Simulation summary

perfect crystal of hcp Ru, pure uniaxial strain normal to (11-21) at 0 K, in the smallest cell, which cannot slip by RPBE (remark: not checked against measurements) => highest normal stress reached in ideal tensile deformation 41.6 GPa
Si<sub>0.5</sub>Ge<sub>0.5</sub>(100)-(2×1) with one H per dimer atom plus 19.6 additional O per nm², recoil ejection of SiO from the surface, kick along the outward normal to the group SiO as a whole with ligands that it shared with its neighbours, which has 2 Si-O, 1 Si-Ge and 1 O-Si bonds to the surface and whose Si lies 4.75 Å below the highest atom, 1.22 nm² cell at 0 K, one trajectory after a recoil of 16.37 eV by r2SCAN molecular dynamics (remark: may be off, as the trajectory didn't conserve energy well) => magnetization integrated over the atomic spheres of the SiO at 121.59 fs 0.00 μB, magnetization integrated over the atomic spheres of the SiO at 154.59 fs 0.00 μB, magnetization integrated over the atomic spheres of the SiO at 192.09 fs 0.00 μB, magnetization integrated over the atomic spheres of the SiO at 229.59 fs 0.00 μB, magnetization integrated over the atomic spheres of the SiO at 265.59 fs 0.00 μB
cubic diamond (C), N<sub>C</sub>–Sn<sub>C</sub> pair, most favourable atomic arrangement for each defect charge by r2SCAN => P<sub>min</sub> (q = 0), lowest principal value of the elastic dipole tensor P<sub>ij</sub> (P > 0 for expansion) 38.3 eV, middle principal value of the elastic dipole tensor P<sub>ij</sub> at q = 0 (positive = expands the crystal) 47.0 eV, elastic dipole tensor, max. principal value (q = 0, > 0 for expansion) 69.1 eV
Ge(111), with one H on each top Ge atom, etch step (*Ge)GeHCl2 → *GeH + GeCl2(g) (GeCl2 leaving), 1.25 nm² cell by transition-state theory on r2SCAN+rVV10 (remark: this method missed its lab check on barriers) => base-10 logarithm of the rate constant k (s⁻¹) for crossing the activation barrier at 25 °C -14.1, base-10 logarithm of the rate constant k (s⁻¹) for crossing the activation barrier at 250 °C -2.5, base-10 logarithm of the rate constant k (s⁻¹) for crossing the activation barrier at 600 °C 3.6
α-cristobalite SiO2(101) with 4.9 single silanols per nm², band of the Si-O stretch of OH bonded to Hf and Si (one mode per cell) at the reacting site after the step Hf-O-H* + SiMe3(NMe2) → Hf-O-SiMe3* + HNMe2 (earlier: HfCl4 binds at O-H and loses Cl as HCl, then H2O replaces the grafted group's Cl with OH, releasing HCl (three times)), 1.6 nm² cell by r2SCAN+rVV10 (remark: not checked against measurements; the product may have lower forms) => infrared intensity I<sub>⊥</sub> (per cell, field perpendicular to the surface plane) 52 km/mol
alpha-GaN, Sn<sub>Ga</sub>–V<sub>Ga</sub> pair, most favourable atomic arrangement for each defect charge by HSE06 (remark: not checked against measurements) => relaxation volume in charge state -2 with the Fermi level at the valence band maximum 8.9 Å³, relaxation volume of the defect with charge -2, electron chemical potential at the CBM -3.3 Å³, linear strain dependence of the formation energy under in-plane biaxial tension on (001), defect charge -2, Fermi level pinned at the valence band edge -182 meV/%, rate of change of the formation energy with uniaxial-stress tensile strain along [100], q = -2, Fermi energy at the valence band edge, lowest value over orientations -62 meV/%, strain coefficient of the formation energy (tension positive) for uniaxial loading along [100] with free lateral relaxation, most positive over orientations, charge -2, Fermi level at E<sub>V</sub> -61 meV/%
the gas-phase ligand exchange TaH3Cp2 + AlH3 → TaH4Cp + AlH2Cp by transition-state theory with Eckart tunneling on r2SCAN-D4//ωB97X-D3(BJ) (remark: not checked against measurements; in ωB97M-V at 300 °C it's limited by the products' separation, so only an upper bound; part of the path wasn't followed, so the barrier may be higher) => log10 of the high-pressure-limit rate constant (cm³ molecule⁻¹ s⁻¹) at 100 °C -30.8, log10 of the high-pressure-limit rate constant (cm³ molecule⁻¹ s⁻¹) at 200 °C -25.5, log10 of the high-pressure-limit rate constant (cm³ molecule⁻¹ s⁻¹) at 300 °C -22.0, log10 of the high-pressure-limit rate constant (cm³ molecule⁻¹ s⁻¹) at 400 °C -19.6
diamond cubic Si in No. 227, B<sub>Si</sub>–Te<sub>Si</sub> pair, charge 0, spin 1/2, about Cs symmetry, nucleus: Si with 4 Si at 2.36 Å, 4.5 Å from the atom with the most spin by HSE06 (remark: the cell is far too small for this state; sensitive to the k-mesh; the isotropic part lacks core polarization) => ²⁹Si principal hyperfine coupling constant (smallest in magnitude) -19.1 MHz, intermediate-magnitude principal value of the ²⁹Si hyperfine tensor -19.4 MHz, largest-magnitude principal value of the ²⁹Si hyperfine tensor -19.5 MHz
WO(C2H4)Cl3 adsorbed on W(110) by rev-vdW-DF2 (remark: some starts fell apart, so it may be short-lived) => C–H bond distance in the adsorbate 1.15 Å
reaction 5/2 Zr(CH3O)(MeCp)2(CH3)(g) + Si2Cl6(g) → ZrSi2(s) + 3/2 ZrCl4(g) + 5 cyclo[C(CH2)CHCHCHCH](g) + 5/4 C2H2(g) + 5/2 CO(g) + 35/4 H2(g) by optB88-vdW//rev-vdW-DF2 (remark: this method missed its lab check, putting depositions too far uphill) => reaction energy (electronic) 17.76 eV, thermodynamic driving force as ΔG of reaction at 200 °C, each gas at 1 bar 5.18 eV, thermodynamic driving force as ΔG of reaction at 300 °C, each gas at 1 bar 3.05 eV, thermodynamic driving force as ΔG of reaction at 400 °C, each gas at 1 bar 0.90 eV
MoP in No. 187, solute Cr atoms, chemical potentials bounded by the elemental phases or spontaneous vacancy formation, competing compounds not considered by PBEsol on r2SCAN geometries (remark: the same calculation in r2SCAN missed its lab check) => equilibrium activation energy for diffusion by the Mo vacancy mechanism, relative to its most stable site (Mo-rich limit) 6.49 eV, activation energy for Mo-vacancy-mediated diffusion at equilibrium under P-rich conditions, referenced to the most stable site 4.97 eV
boundary diffusion of Ag in fcc Ir along the Σ11 (113)[1-10] symmetric tilt boundary by RPBE (remark: the same calculation in r2SCAN missed its lab check) => activation energy for diffusion along [1-10] (including any defect formation energy) 2.61 eV, activation energy for diffusion along [33-2] (including any defect formation energy) 3.52 eV, activation energy difference relative to bulk diffusion, along the easiest direction -1.17 eV, difference between grain-boundary and bulk activation energies plus segregation energy (lowest-barrier direction) -1.60 eV
Ni(CH2CHCH2)Cp adsorbed on Ni/Si-terminated NiSi(111) precovered with 1.9 (Cp) per nm², in-plane cell area 1.54 nm² by r2SCAN+rVV10//rev-vdW-DF2 (remark: the same calculation in rev-vdW-DF2 missed its lab check on clean surfaces) => E<sub>f</sub> relative to CpNi(allyl)(g) -2.18 eV
elementary step CH<sub>3</sub>CHCH<sub>3</sub>* → CH<sub>3</sub>CHCH<sub>2</sub>* + H* at the N/Ti-terminated (100) surface of TiN by r2SCAN+rVV10//rev-vdW-DF2 (remark: not checked against measurements) => reaction energy for separately adsorbed reactants and products 0.80 eV
the aqueous cleavage of the Si-Sb bond of SiF3-SbH2 (a cluster model of antimony-doped silicon) by OH⁻, 3 further explicit waters, etchant at 1 mol/L, associative path by ωB97M-V/SMD//B3LYP-D4 (remark: this method missed its lab check; in ωB97M-V/SMD it lies below a neighboring minimum, so is no barrier from that side) => G(TS3, H transfer) − G(isolated reactants) at 25 °C -44.2 kJ mol⁻¹
near-interfacial Cl_i defect in an a-HfO<sub>2</sub>/a-In<sub>3</sub>GaZn<sub>2</sub>O<sub>8</sub> stack, 0.3 Å into the amorphous In3GaZn2O8 from interface 2, bonded to 1 O + 1 Zn at charge +1, bonded to 2 Hf + 1 Zn at charge -1, Fermi level at the VBM of amorphous In3GaZn2O8, against Cl2 molecules by r2SCAN (remark: one site in one model; includes a wider rearrangement of the stack; not converged with the cell's size; not checked against measurements) => E<sub>form</sub>(q = +1) 1.48 eV, E<sub>form</sub>(q = 0) 2.46 eV
fluorinated α-Al2O3(0001), with 15.3 bridging F per nm², then modified (O replaced by 2 F: 1.5 per nm²), recoil ejection of AlF2 from the surface, single trajectory, recoil energy 11.42 eV, whole AlF<sub>2</sub> group kicked along the outward surface normal, 3 Al–F bonds to the surface, group's Al atom 1.10 Å below the topmost atom, 1.37 nm² cell, 0 K by r2SCAN molecular dynamics => backward pull on the AlF<sub>2</sub> unit 94.11 fs into the trajectory 0.53 eV/Å
gas-phase dissociative ionization e⁻ + PhCF3 → C7H4F3 (SMILES FC(F)(F)c1[c]cccc1) + H⁺ + 2 e⁻, parent molecule: trifluoromethylbenzene by CCSD(T)//ωB97X-D3(BJ) => E<sub>th</sub> (thermochemical, 0 K) 18.46 eV
tetragonal GeO<sub>2</sub>, Mo<sub>Ge</sub> center, charge +1, spin 1/2, about D2h symmetry, nucleus: Mo with 6 O at 1.92 to 1.94 Å, part of the defect and with the most spin by PBEsol on HSE06 geometries (remark: not checked against measurements; the sign means little, as η is near 1) => quadrupole coupling constant e²qQ/h of ⁹⁵Mo -5.81 MHz
bare Ag(111) surface, ordered monolayer of the sulfonic acid C6H6O3S (R-SO3H → RSO3* + ½ H2, R = phenyl), 4.63 × 10¹⁴ molecules/cm², 2 per cell by r2SCAN+rVV10 on rev-vdW-DF2 geometries (remark: this kind of calculation missed its lab check; such changes were mostly too negative) => change in work function after coating (Δφ) -1.05 eV
H<sub>2</sub>* → 2H* step on Rh(211) precovered with hexafluoroacetylacetonate (hfac) at 2.2 per nm², 1.78 nm² cell, hfac: hexafluoroacetylacetonate by r2SCAN+rVV10//rev-vdW-DF2 (remark: the same calculation in rev-vdW-DF2 missed its lab check on clean surfaces' barriers; the search may have missed a lower arrangement of the layer; the slab's lower magnetic state isn't used; the clean surface's cell may differ in width) => E<sub>TS</sub>(covered) − E<sub>TS</sub>(clean), both relative to the gas phase 0.27 eV
monoclinic HfO2 in P21/c, Sn on Hf's site next to interstitial O, charge -1, spin 1/2, about C1 symmetry, nucleus: Hf with 7 O at 2.04 to 2.25 Å, 3.19 Å from the atom with the most spin by PBEsol on HSE06 geometries (remark: this charge is never the stable one; the isotropic part lacks core polarization) => ¹⁷⁷Hf Fermi contact hyperfine interaction -9.49 MHz, ¹⁷⁷Hf anisotropic hyperfine parameter b (A∥ = a + 2b) -0.32 MHz
step MoF6* + SiI3* → MoF5* + SiFI3* on the Mo/Si-terminated (110) facet of tetragonal MoSi2 by RPBE//rev-vdW-DF2 (remark: the path may rise further; only an estimate, as no saddle converged) => activation energy relative to the separately adsorbed reactants 0.85 eV
InAlP<sub>2</sub> in No. 115, C<sub>i</sub> center by r2SCAN => net atomic charge of C from Bader analysis, defect charge state +2 -2.00 e, net atomic charge of C from Bader analysis, defect charge state +1 -2.04 e, net atomic charge of C from Bader analysis, defect charge state -1 -2.08 e